Simulation summary

crystal	space group	theory	result
spinel CdCr2O4	Fd-3m	r²SCAN+U	Cd RMS displacement per axis at 0 K 0.036 Å; Cr RMS displacement per axis at 0 K 0.036 Å; O RMS displacement per axis at 0 K 0.051 Å
Hf2TiNi2Rh2As4	Pm	r2SCAN	Hf RMS displacement per axis at 0 K 0.031 Å; Ti RMS displacement per axis at 0 K 0.043 Å; Ni RMS displacement per axis at 0 K 0.042 Å; Rh RMS displacement per axis at 0 K 0.037 Å; As RMS displacement per axis at 0 K 0.038 Å
BaCu2S2	Pnma	r2SCAN	Ba RMS displacement per axis at 0 K 0.038 Å; Cu RMS displacement per axis at 0 K 0.054 Å; S RMS displacement per axis at 0 K 0.051 Å
CuSnF6	C2/c	r2SCAN	Cu RMS displacement per axis at 0 K 0.044 Å; Sn RMS displacement per axis at 0 K 0.035 Å; F RMS displacement per axis at 0 K 0.065 Å